Q: What does DFT-r2SCAN give for Zn12Ta [No. 139]?
A: The formation energy is 0.03 eV/atom.

Q: What does DFT-r2SCAN give for CaPt2Zn3 [P6/mmm]?
A: The formation energy is -0.70 eV/atom.

Task: estimate the r²SCAN+U result for MgCrSiO5 [C2/c].
Answer: formation energy -2.66 eV/atom

Q: What does DFT-r2SCAN give for Na4BeN6H12 [No. 43]?
A: The formation energy is -0.48 eV/atom.